First-principles data

HSE run on Ba4SbI2Cl3 in Cm finished: mean electron effective mass = 0.50 electron masses
rVV10 run on PtAlO2 in R-3m finished: formation energy = -2.17 eV per atom
r²SCAN run on K3Na3SbAs2H3 in R3 finished: mean electron effective mass = 0.26 electron masses
MACE-MPA-0 (machine-learned potential) run on V2TiMoSi4 in Pm finished: volume = 13.6 Å³ per atom
r²SCAN run on TlInBr3 in R3 finished: elastic Debye temperature = 87.42 K
r2SCAN+D3(BJ) run on PdTa2S4Se2 in C2/m finished: volume = 20.2 Å³ per atom
DFT-LDA run on NaCdP in P-6m2 finished: density of states within about 0.2 eV of the Fermi level = 0.046 states/eV per atom
HSE run on Ti8Mo2NiPt in I4/mmm, +0.75% biaxial strain in the (100) plane finished: volume = 15.7 Å³ per atom
HSEsol run on Ta2WSiC4 in P3m1, -0.8% biaxial strain in the (0001) plane finished: density of states within about 0.2 eV of the Fermi level = 0.341 states/eV per atom, energy relative to the unstrained cell = 1.731 meV/atom, mean in-plane stress, positive in tension = -2.886 GPa
r2SCAN+D3(BJ)+SOC run on BiSeBr (bismuth selenobromide) in P6_3mc, +1.5% biaxial strain in the (0001) plane finished: volume = 32.1 Å³ per atom
HSE run on LiCa2AsO in P4/mmm finished: volume = 17.9 Å³ per atom
PET-MAD-S 1.6 (machine-learned potential) run on SrLaZn2Sb2 in P-3m1 (remark: without LO-TO splitting) finished: highest zone-center phonon frequency = 176 cm⁻¹
r²SCAN run on Ti3PbB in Pm-3m, on the lattice of Ti3GaB finished: net magnetic moment = 0.00 μB per atom
HSE run on CuPt-ordered Ga0.5Al0.5As, +0.75% biaxial strain in the (0001) plane finished: computed smallest direct gap = 1.580 eV
MS-PBEl run on Ti2PtPd in P4/mmm finished: volume = 15.2 Å³ per atom
HSE12s+SOC run on BaAuSi in P6_3/mmc finished: density of states within about 0.2 eV of the Fermi level = 0.667 states/eV per atom
GGA-PBEsol run on L12 TiPd3 (remark: without LO-TO splitting) finished: highest zone-center phonon frequency = 220 cm⁻¹
GGA-PBEsol run on CuPt2Si in C2/m finished: formation energy = -0.46 eV per atom
DFT-LDA run on BeMgZn2Te4 in P-42m finished: volume = 26.9 Å³ per atom
HSE run on ordered Sn0.25Si0.25Ge0.5 in P-4m2, -0.75% biaxial strain in the (001) plane finished: computed band gap = 0.64 eV
GGA-PBEsol run on ordered Sc0.75Ga0.25N in Pmmm, +2.4% biaxial strain in the (010) plane, other dimensions held finished: energy relative to the unstrained cell = 17.85 meV/atom, mean in-plane stress, positive in tension = 10.70 GPa
HSE run on Ga6N2P2BiSb in P1 finished: formation energy = -0.12 eV per atom
GGA-PBEsol run on CoPt3Al4 in R3 finished: density of states within about 0.4 eV of the Fermi level = 0.537 states/eV per atom, shear modulus (Hill average) = 70.77 GPa, Young's modulus (Hill average) = 189.3 GPa, highest zone-centre vibration of the computed cell = 372.5 cm⁻¹, energy of mixing from PtAl and CoAl in the P213 structure = 25.68 meV/atom, Poisson's ratio (Hill average) = 0.337
GGA-PBEsol run on BaCo2Sb2 in I4/mmm, on the lattice of BaRh2Sb2 finished: lowest optical phonon at the zone centre (negative if imaginary) = 66.60 cm⁻¹